First-principles data

Task: estimate the HSE06 result for Nb₃P₄ (space group Immm, #71).
Answer: average volume per atom 15 Å3/atom

Q: What does PBEsol give for PbCd2ZnSe4 (space group P1) (Cm order with 46% unlike pairs)?
A: The average volume per atom is 28 Å3/atom.